Computed values

We ran PBE+D3(BJ) on an isolated sheet of ordered Sn<sub>0.5</sub>Ge<sub>0.5</sub>S<sub>2</sub> [I4<sub>1</sub>/a] (3-layer) (remark: doubtful) and found that its directional harmonic mean hole mass ⟨1/m<sub>h</sub>*⟩⁻¹ is 0.844 m_e.